First-principles data

AM05 gives a W substitutional on Nb in A15 AuNb3 (1-in-24 replacement) a mean density of states in a window of roughly ±0.4 eV centred on EF of 1.176 states/eV per atom.

TASK gives RhIr2RuLa6 in R3, rhombohedral a mean density of states in a window of roughly ±0.4 eV centred on EF of 0.480 states/eV per atom.

hybrid DFT (HSE06) gives an Au substitutional on Sn in Cu3Au-type SnPt3 (1-in-8 replacement) a mean density of states in a window of roughly ±0.4 eV centred on EF of 0.393 states/eV per atom.

hybrid DFT (HSE06) predicts that Te substituting for Se (site 1 of 2) in Sc3SbSe2 in C2/c (1 in 12) has a mean density of states in a window of roughly ±0.4 eV centred on EF of 0.423 states/eV per atom.

optB88-vdW gives TaHf2Se4Te2 in P3m1, trigonal a mean density of states in a window of roughly ±0.4 eV centred on EF of 0.330 states/eV per atom.

DFT (r2SCAN) predicts that a Mn substitutional on Mo (8-fold site) in Mo4Ta in I4/mmm, tetragonal (1-in-20 replacement) has a mean density of states in a window of roughly ±0.4 eV centred on EF of 0.519 states/eV per atom, an electron spin polarization in an energy window around EF of 15.63 %, a net magnetic moment of the simulation cell (spin only) of 2.143 Bohr magnetons and a largest atomic spin magnetic moment of 3.268 Bohr magnetons.

r²SCAN-L predicts that Mo3Ti4 in C2/m, monoclinic has a mean density of states in a window of roughly ±0.4 eV centred on EF of 1.482 states/eV per atom.

TM predicts that Bi2TmO4Cl in P4/mmm, tetragonal has a mean density of states in a window of roughly ±0.4 eV centred on EF of 0.390 states/eV per atom, an electron spin polarization in an energy window around EF of -99.90 % and a largest atomic spin magnetic moment of 1.860 Bohr magnetons.

DFT-PBEsol predicts that a neutral interstitial H atom in D03 AlFe3 (32-site supercell) has a mean density of states in a window of roughly ±0.4 eV centred on EF of 0.970 states/eV per atom, an electron spin polarization in an energy window around EF of -18.03 %, a net magnetic moment of the simulation cell (spin only) of 45.5 Bohr magnetons and a largest atomic spin magnetic moment of 2.405 Bohr magnetons.

r²SCAN+SOC gives Ba2Pd4SbBi3 in C222 a mean density of states in a window of roughly ±0.4 eV centred on EF of 0.513 states/eV per atom.

optB88-vdW predicts that SnCuPd2 in P4/mmm, tetragonal has a mean density of states in a window of roughly ±0.4 eV centred on EF of 0.420 states/eV per atom.

SCAN+rVV10 gives a neutral Au antisite on the Rh site in Au2RhSc3 in P4/mmm, tetragonal (24-site supercell) a mean density of states in a window of roughly ±0.4 eV centred on EF of 0.574 states/eV per atom.

DFT (r2SCAN) predicts that a neutral missing Sn atom (site 3 of 3) in HgSn5Se6 in C2/m, monoclinic (36-site supercell) has a mean density of states in a window of roughly ±0.4 eV centred on EF of 0.297 states/eV per atom.

DFT-PBEsol predicts that a neutral Mg antisite on the In site in In3PdRh2Mg3 in P-62m, hexagonal (27-site supercell) has a mean density of states in a window of roughly ±0.4 eV centred on EF of 0.443 states/eV per atom.

rev-vdW-DF2 predicts that a neutral missing Zn atom (4-fold site) in InZn3Ag4Sr2 in P-4m2, tetragonal (30-site supercell) has a mean density of states in a window of roughly ±0.4 eV centred on EF of 0.472 states/eV per atom.

OFR2 gives Ta2ZrN in P4/nmm, tetragonal a mean density of states in a window of roughly ±0.4 eV centred on EF of 0.650 states/eV per atom.

MS0 predicts that Sn6Te4Se in C2, monoclinic has a mean density of states in a window of roughly ±0.4 eV centred on EF of 0.384 states/eV per atom.

rev-vdW-DF2 predicts that MnAsSeS3 in P-1, triclinic has a mean density of states in a window of roughly ±0.4 eV centred on EF of 0.318 states/eV per atom, an electron spin polarization in an energy window around EF of -20.81 %, a largest atomic spin magnetic moment of 2.434 Bohr magnetons and a ΔE_mix vs. C2/m MnAsSe4 and C2/m MnAsS4 of 7.518 meV per atom.

DFT (r2SCAN) predicts that a neutral Ge self-interstitial in PdIr3Ca2Ge4 in P-4m2, tetragonal (30-site supercell) has a mean density of states in a window of roughly ±0.4 eV centred on EF of 0.449 states/eV per atom.

vdW-DF3-opt2 predicts that Ta15Ba2O32 in R-3, rhombohedral has a mean density of states in a window of roughly ±0.4 eV centred on EF of 0.203 states/eV per atom.

MS0 gives a neutral S self-interstitial in In6Se3S2 in C2/m, monoclinic (33-site supercell) a mean density of states in a window of roughly ±0.4 eV centred on EF of 0.251 states/eV per atom.

optPBE-vdW predicts that an Al substitutional on Co (next to 4 Si) in Co4Y2Si3P in P4mm, tetragonal (1-in-16 replacement) has a mean density of states in a window of roughly ±0.4 eV centred on EF of 0.636 states/eV per atom, an electron spin polarization in an energy window around EF of 7.14 %, a net magnetic moment of the simulation cell (spin only) of 2.24 Bohr magnetons and a largest atomic spin magnetic moment of 0.320 Bohr magnetons.

HSE12s gives Ti8V4Pd3Au in Cm a mean density of states in a window of roughly ±0.4 eV centred on EF of 0.640 states/eV per atom.

hybrid DFT (HSE06) predicts that a Pb substitutional on Al (next to 6 Al, 4 Co and 4 Ni) in Al3NiCoRu in P4mm, tetragonal (1-in-12 replacement) has a mean density of states in a window of roughly ±0.4 eV centred on EF of 0.270 states/eV per atom, an electron spin polarization in an energy window around EF of 3.32 %, a net magnetic moment of the simulation cell (spin only) of 3.799 Bohr magnetons and a largest atomic spin magnetic moment of 1.319 Bohr magnetons.

DFT (r2SCAN) predicts that a Fe substitutional on Ni in Ga2CuNiIr4 in P4/mmm, tetragonal (1-in-4 replacement) has a mean density of states in a window of roughly ±0.4 eV centred on EF of 0.596 states/eV per atom, an electron spin polarization in an energy window around EF of -15.89 %, a net magnetic moment of the simulation cell (spin only) of 11.04 Bohr magnetons and a largest atomic spin magnetic moment of 3.438 Bohr magnetons.

DFT-PBEsol predicts that a C substitutional on B in Ir5FeSc2B2 in P4/mbm, tetragonal (1-in-8 replacement) has a mean density of states in a window of roughly ±0.4 eV centred on EF of 0.437 states/eV per atom, an electron spin polarization in an energy window around EF of -14.97 %, a net magnetic moment of the simulation cell (spin only) of 16.96 Bohr magnetons and a largest atomic spin magnetic moment of 3.103 Bohr magnetons.

WC predicts that a neutral Y vacancy in SrCa2YPt in P4/mmm (30-atom cell) has a mean density of states in a window of roughly ±0.4 eV centred on EF of 0.796 states/eV per atom.

r²SCAN+SOC predicts that La5Pb3Sb in P63/mcm has a mean density of states in a window of roughly ±0.4 eV centred on EF of 0.727 states/eV per atom.

AM05 gives a neutral missing Si atom (site 5 of 5) in Ru8GeSi7 in P4/mmm, tetragonal (32-site supercell) a mean density of states in a window of roughly ±0.4 eV centred on EF of 0.304 states/eV per atom.

TM gives a Zr substitutional on Pt in MnP-type PtSi (dopant: Zr, 6.25%) a mean density of states in a window of roughly ±0.4 eV centred on EF of 0.302 states/eV per atom.

optB88-vdW predicts that a Hg substitutional on Zn in Zn2AgMgSe4 in I-42m, tetragonal (1-in-8 replacement) has a mean density of states in a window of roughly ±0.4 eV centred on EF of 0.522 states/eV per atom.

optB88-vdW gives a neutral Ge vacancy in Y3PtAl3Ge2 in P-62m (27-atom cell) a mean density of states in a window of roughly ±0.4 eV centred on EF of 0.404 states/eV per atom.